the reaction IrCp(CO)2* → IrCp(CO)* + CO* on Ir(111) precovered with 1.2 (Cp) per nm², 1.61 nm² cell / rev-vdW-DF2 (remark: this method missed its lab check on clean surfaces' barriers) / E_TS − E(gas-phase reactant) -2.94 eV
the reaction Si2Cl6* → 2 SiCl3* on Si-terminated NiSi2(111) precovered with 5.2 CH2CHCH2 per nm², 1.15 nm² cell / r2SCAN+rVV10//rev-vdW-DF2 (remark: the same calculation in rev-vdW-DF2 missed its lab check on clean surfaces' barriers; the layer has a lower arrangement that the search missed; the barrier may be too high, as the path starts above the reactants' lowest state; the surface itself rearranges; the layer rearranges into a higher form than its reference, and a lower one may exist; the search may have missed a lower arrangement of the layer; the barrier may be too low, as DFT didn't follow the whole path) / E_TS − E(gas-phase reactant) 5.99 eV
SiCl₄* → SiCl₃* + Cl* step on a CoSi(100) slab with Co/Si termination and 1.3 iPr-amd per nm² already adsorbed, 1.56 nm² cell, iPr-amd: N,N'-diisopropylacetamidinate / r2SCAN+rVV10//rev-vdW-DF2 (remark: the same calculation in rev-vdW-DF2 missed its lab check on clean surfaces' barriers; any barrier to entering the layer is left out; DFT didn't follow the whole path; the slab's lower magnetic state isn't used) / E_TS − E(gas-phase reactant) -0.03 eV
reaction Ru(acac)2(CO)2* → Ru(acac)(CO)2* + acac* on Al-terminated RuAl(100) precovered with 1.9 acac per nm², 1.61 nm² cell, acac: acetylacetonate / rev-vdW-DF2 (remark: this method missed its lab check on clean surfaces' barriers; the barrier may be far too high, as the path may not begin at the reactant's lowest pose; any barrier to entering the layer is left out) / E_TS − E(gas-phase reactant) -2.36 eV
EtCp ligand dissociation, Al(CH₃CH(CH₂)CH₃)2(EtCp)* → Al(CH₃CH(CH₂)CH₃)2* + (EtCp)*, on the Al-terminated NiAl(100) surface / optB88-vdW//rev-vdW-DF2 (remark: the same calculation in rev-vdW-DF2 missed its lab check; the path may not begin at the reactant's pose; further bonds break past the saddle) / E_TS − E(gas-phase reactant) -2.43 eV
SiHCl₃* → SiCl₃* + H* elementary reaction on Si-terminated CoSi₂ ((111) facet) with 4.0 cyclopentadienyl groups per nm² preadsorbed, periodic surface cell of 1.49 square nanometres / RPBE//rev-vdW-DF2 (remark: the layer has a lower arrangement that the search missed; the barrier may be too low, as DFT didn't follow the whole path) / E_TS − E(gas-phase reactant) 2.43 eV
*HCOOH → *HCOO + *H on N(CH₃)₂*-precovered Mo(321), 3.6 N(CH₃)₂* nm⁻², periodic surface cell of 1.11 square nanometres / r2SCAN+rVV10//rev-vdW-DF2 (remark: the same calculation in rev-vdW-DF2 missed its lab check on clean surfaces' barriers; any barrier to entering the layer is left out) / E_TS − E(gas-phase reactant) -1.29 eV
reaction Ni(Me-amd)2* → Ni(CH3NC(CH3)NCH2)(Me-amd)* + H* on Ni/Si-terminated NiSi(111) precovered with 3.9 I per nm², 1.54 nm² cell, Me-amd: N,N'-dimethylacetamidinate / optB88-vdW//rev-vdW-DF2 (remark: the same calculation in rev-vdW-DF2 missed its lab check on clean surfaces' barriers; the barrier may be far too high, as the path may not begin at the reactant's lowest pose; the layer rearranges into a higher form than its reference, and a lower one may exist) / E_TS − E(gas-phase reactant) -2.39 eV / ΔE_a,app (covered − clean), with gas-phase reference states 1.15 eV
elementary step Rh(acac)3* → Rh(CH₃C(O)CHC(CH₂)O)(acac)2* + H* on Rh(111) with 11.4 Al nm⁻² preadsorbed, 1.57 nm² cell, acac: acetylacetonate / optB88-vdW//rev-vdW-DF2 (remark: the same calculation in rev-vdW-DF2 missed its lab check on clean surfaces' barriers; the layer has a lower arrangement that the search missed; the surface itself rearranges; the search may have missed a lower arrangement of the layer) / E_TS − E(gas-phase reactant) -2.91 eV / ΔE_a,app (covered − clean), with gas-phase reference states -0.89 eV
reaction Ru(acac)2(CO)2* → Ru(CH3C(O)CHC(CH2)O)(acac)(CO)2* + H* on Ru(10-15) precovered with 1.2 acac per nm², 1.69 nm² cell, acac: acetylacetonate / rev-vdW-DF2 (remark: this method missed its lab check on clean surfaces' barriers; any barrier to entering the layer is left out) / E_TS − E(gas-phase reactant) -2.80 eV
SiH₃N(CH₃)₂* dissociation to SiH₂N(CH₃)₂* + H* on the (110) face of Si-terminated Mo₃Si carrying 3.7 N(CH₃)₂ per nm², periodic surface cell of 1.35 square nanometres / RPBE//rev-vdW-DF2 (remark: the layer rearranges into a higher form than its reference, and a lower one may exist; the search may have missed a lower arrangement of the layer; any barrier to entering the layer is left out) / E_TS − E(gas-phase reactant) -0.02 eV
the reaction SiHCl3* → SiHCl2* + Cl* on Ni-terminated δ-Ni2Si(100) (axes b < a < c) precovered with 5.7 CO per nm², 1.05 nm² cell / optB88-vdW//rev-vdW-DF2 (remark: the same calculation in rev-vdW-DF2 missed its lab check on clean surfaces' barriers; the saddle has no imaginary mode on a rigid slab; the layer rearranges into a higher form than its reference, and a lower one may exist; the barrier may be too low, as DFT didn't follow the whole path) / E_TS − E(gas-phase reactant) -0.21 eV / ΔE_a,app (covered − clean), with gas-phase reference states 1.03 eV